SiO2 in the amorphous state, one Xe atom, at one cell's bottleneck, in a ring of 9 Si and 9 O atoms, centred 2.59 Å from the nearest atom of the undisturbed glass, closest contact Xe to O 2.93 Å
functional: r²SCAN+rVV10
remark: not checked against measurements; a learned potential made the glass
permeation activation energy E_P (maximum along the most favorable pathway through the glass, measured from the free gas): 0.70 eV
percolation barrier for diffusion through the glass, measured from the deepest site: 1.08 eV
ZPE correction to the permeation barrier: 0.01 eV